[r2SCAN meta-GGA] Mg2Sc4Pd3Zn3 in #44: density = 5.852 g/cm³, mean distance to the nearest neighbour = 2.791 Å, lattice constant a = 4.632 Å, lattice constant b = 13.90 Å, lattice constant c = 6.556 Å, mean distance from Sc to its 8 nearest neighbours = 2.830 Å